Calculated properties

When diffusion of Ga-site B via Ga vacancies in zinc-blende GaAs (F-43m) (path: the lowest for long-range travel, charge -3) is calculated with HSE06 (remark: the same calculation in r2SCAN missed its lab check), the lowest eigenvalue of the saddle-point elastic dipole tensor relative to the orientation-averaged ground state (positive for lattice expansion) is 2.2 eV, the middle principal value of the elastic dipole difference between the transition state and the orientational average of the ground state, positive for expansion is 4.1 eV and the largest eigenvalue of ΔPij = Pij(saddle) − ⟨Pij(ground state)⟩ averaged over orientations (positive for lattice expansion) is 11.1 eV.
We ran PBEsol on Cl_i diffusion in B1 MgO (path: the lowest for long-range travel, charge +1) (remark: not checked against measurements) and found that its lowest eigenvalue of the saddle-point elastic dipole tensor relative to the orientation-averaged ground state (positive for lattice expansion) is -10.0 eV, its middle principal value of the elastic dipole difference between the transition state and the orientational average of the ground state, positive for expansion is -2.1 eV and its largest eigenvalue of ΔPij = Pij(saddle) − ⟨Pij(ground state)⟩ averaged over orientations (positive for lattice expansion) is 9.9 eV.